Computed values

With r2SCAN meta-GGA, we obtain for the 193Ir Mössbauer effect in Zr₃IrN in Cmcm a Mössbauer quadrupole splitting of iridium of 5.84 mm/s, a V_zz at the Ir nucleus of 35.7 ×10²¹ V/m² and a η of the EFG at Ir of 0.62.
With r2SCAN meta-GGA, we obtain for the 193Ir Mössbauer effect in WNiRhIr in I4̄m2 a Mössbauer quadrupole splitting of iridium of 0.25 mm/s, a V_zz at the Ir nucleus of 1.60 ×10²¹ V/m² and a η of the EFG at Ir of 0.00.
With r2SCAN meta-GGA, we obtain for the 197Au Mössbauer effect in NiCu₂Au in I4̄m2 a Mössbauer quadrupole splitting of gold of -0.43 mm/s, a V_zz at the Au nucleus of -4.08 ×10²¹ V/m² and a η of the EFG at Au of 0.00.
With r²SCAN+rVV10, we obtain for the 197Au Mössbauer effect in Rb₇AuO₂I₂ in Imm2 a Mössbauer quadrupole splitting of gold of -0.19 mm/s, a V_zz at the Au nucleus of -1.60 ×10²¹ V/m² and a η of the EFG at Au of 0.88.
Calculations on the 193Ir Mössbauer effect in IrHBr₄ in C2/c with r²SCAN+rVV10 yield a Mössbauer quadrupole splitting of iridium of 0.73 mm/s, a V_zz at the Ir nucleus of 4.72 ×10²¹ V/m² and a η of the EFG at Ir of 0.16.
Calculations on the 197Au Mössbauer effect in Sr₃Au₂ in P4/mbm with r2SCAN meta-GGA yield a Mössbauer quadrupole splitting of gold of -0.91 mm/s, a V_zz at the Au nucleus of -8.54 ×10²¹ V/m² and a η of the EFG at Au of 0.24.
With r²SCAN+rVV10, we obtain for the 197Au Mössbauer effect in CsAuPo in Pmma a Mössbauer quadrupole splitting of gold of -4.26 mm/s, a V_zz at the Au nucleus of -38.6 ×10²¹ V/m² and a η of the EFG at Au of 0.50.
With r2SCAN meta-GGA, we obtain for the 193Ir Mössbauer effect in Sr₃Ni₄Ir₂ in C2/m a Mössbauer quadrupole splitting of iridium of 1.88 mm/s, a V_zz at the Ir nucleus of 12.2 ×10²¹ V/m² and a η of the EFG at Ir of 0.09.
Calculations on the 197Au Mössbauer effect in CsAu(NH₃) in C2/c with r2SCAN meta-GGA yield a Mössbauer quadrupole splitting of gold of 1.91 mm/s, a V_zz at the Au nucleus of 16.9 ×10²¹ V/m² and a η of the EFG at Au of 0.65.
With r2SCAN meta-GGA, we obtain for the 197Au Mössbauer spectrum of Sc3AuZn in Cmcm a Mössbauer quadrupole splitting of gold of -0.06 mm/s.
With r²SCAN+rVV10, we obtain for the 197Au Mössbauer effect in AuAsAt in P1̄ a Mössbauer quadrupole splitting of gold of 1.94 mm/s, a V_zz at the Au nucleus of 17.1 ×10²¹ V/m² and a η of the EFG at Au of 0.68.
With r2SCAN meta-GGA, we obtain for the 197Au Mössbauer effect in LaAuZn₃ in Cmcm a Mössbauer quadrupole splitting of gold of 1.54 mm/s, a V_zz at the Au nucleus of 14.1 ×10²¹ V/m² and a η of the EFG at Au of 0.43.
With r2SCAN meta-GGA, we obtain for the 193Ir Mössbauer effect in YCoIr₂Ga₄ in R3̄m a Mössbauer quadrupole splitting of iridium of -0.24 mm/s, a V_zz at the Ir nucleus of -1.50 ×10²¹ V/m² and a η of the EFG at Ir of 0.52.
With r2SCAN meta-GGA, we obtain for the 197Au Mössbauer spectrum of La2Cu3AuGa4 in P-4m2 a Mössbauer quadrupole splitting of gold of -0.59 mm/s, a V_zz at the Au nucleus of -5.59 ×10²¹ V/m² and a η of the EFG at Au of 0.00.
With r2SCAN meta-GGA, we obtain for the 197Au Mössbauer effect in CuAg₃Au₄ in I4/mmm a Mössbauer quadrupole splitting of gold of 0.66 mm/s, a V_zz at the Au nucleus of 6.12 ×10²¹ V/m² and a η of the EFG at Au of 0.25.
Calculations on the 193Ir Mössbauer spectrum of LaIrGa in Pnma with r2SCAN meta-GGA yield a Mössbauer quadrupole splitting of iridium of 4.85 mm/s, a V_zz at the Ir nucleus of 31.1 ×10²¹ V/m² and a η of the EFG at Ir of 0.25.
With r2SCAN meta-GGA, we obtain for the 193Ir Mössbauer effect in IrPdZn₄ in C2/m a Mössbauer quadrupole splitting of iridium of -3.55 mm/s, a V_zz at the Ir nucleus of -22.0 ×10²¹ V/m² and a η of the EFG at Ir of 0.52.
With r2SCAN meta-GGA, we obtain for the 193Ir Mössbauer spectrum of K2NaIrO4 in I-4 a Mössbauer quadrupole splitting of iridium of 3.37 mm/s, a V_zz at the Ir nucleus of 21.8 ×10²¹ V/m² and a η of the EFG at Ir of 0.00.
With r2SCAN meta-GGA, we obtain for the 197Au Mössbauer effect in Au₄Sb in I4/m a Mössbauer quadrupole splitting of gold of 0.51 mm/s, a V_zz at the Au nucleus of 4.62 ×10²¹ V/m² and a η of the EFG at Au of 0.50.
With r2SCAN meta-GGA, we obtain for the 197Au Mössbauer effect in La₂YAu₂ in P4/mbm a Mössbauer quadrupole splitting of gold of 3.58 mm/s, a V_zz at the Au nucleus of 31.8 ×10²¹ V/m² and a η of the EFG at Au of 0.62.
With r2SCAN meta-GGA, we obtain for the 197Au Mössbauer effect in MgPd₆Au₂ in C2/m a Mössbauer quadrupole splitting of gold of -0.64 mm/s, a V_zz at the Au nucleus of -6.07 ×10²¹ V/m² and a η of the EFG at Au of 0.04.
With r2SCAN meta-GGA, we obtain for the 193Ir Mössbauer effect in IrGa₃ in P4₂/mnm a Mössbauer quadrupole splitting of iridium of 0.75 mm/s, a V_zz at the Ir nucleus of 4.53 ×10²¹ V/m² and a η of the EFG at Ir of 0.64.
Calculations on the 193Ir Mössbauer effect in VRhIr in Cmcm with r2SCAN meta-GGA yield a Mössbauer quadrupole splitting of iridium of 1.08 mm/s, a V_zz at the Ir nucleus of 6.11 ×10²¹ V/m² and a η of the EFG at Ir of 0.98.
Calculations on the 197Au Mössbauer effect in Cu₃Au₂Zn₄ in C2/m with r2SCAN meta-GGA yield a Mössbauer quadrupole splitting of gold of -0.40 mm/s, a V_zz at the Au nucleus of -3.52 ×10²¹ V/m² and a η of the EFG at Au of 0.68.